Q: What does LAK give for ZnCoMn2 (space group P4mm, #99) (at 2.5 GPa)?
A: The net magnetization is 2.18 μB per atom.

Q: What does r2SCAN+D3(BJ) give for GaSeI (space group P21/m, #11)?
A: The reciprocal of the direction-averaged inverse hole effective mass is 1.013 m0.

Q: What does PET-OMat-S (machine-learned potential) give for MnLaSbO6 (space group P312, #149) (remark: without LO-TO splitting)?
A: The highest Γ-point phonon frequency is 651 cm^-1.

Task: estimate the DFT (r2SCAN) result for ordered Cd0.2Hg0.8S0.6Te0.4 (space group Cm, #8).
Answer: cell volume per atom 29.4 A^3/atom

Q: What does rVV10 give for BN (space group P-6m2, #187) (+0.5% uniaxial strain along [0001])?
A: The minimum optical phonon frequency ω_min at the Γ point (imaginary modes negative) is 45.83 cm^-1.

Task: estimate the DFT (r2SCAN) result for Al3NPAs (space group P3m1) (at 4 GPa).
Answer: cell volume per atom 16.9 A^3/atom

Task: estimate the rMS-RPBEl result for NiCuYP2 (space group I-4m2, #119) (on the lattice of CaCuNiP2).
Answer: density of states within about 0.2 eV of the Fermi energy 0.434 states/eV per atom

Task: estimate the optPBE-vdW result for SiSSe (space group Cmmm, #65) (at 2 GPa).
Answer: cell volume per atom 23.5 A^3/atom